Task: estimate the DFT (r2SCAN) result for CHo9O4Sb5 (P4/n, No. 85).
Answer: mean atomic volume 22.7 Å3/atom